Computed values

With r2SCAN+rVV10, we obtain for Br replacing Se (Br_Se) in ordered Mg0.5Zn0.5Se (P-4m2, #115) (chemically ordered alloy) a Q_Bader(Br), q = +1 of -0.79 e.